{"formula": "bare α-quartz SiO2(0001), closed by siloxane bridges", "case": "etch step (*O)4Si + HF(g) → (*O)3SiF + *OH (HF breaking the Si-O back bond), 1.44 nm² surface cell", "xc": "RPBE//r2SCAN+rVV10", "remark": "r2SCAN+rVV10 missed its lab check on barriers; a higher saddle may lie on the way; any barrier to the etchant's arrival is left out", "transition-state energy relative to the final state, E_TS − E_FS [eV]": 0.65}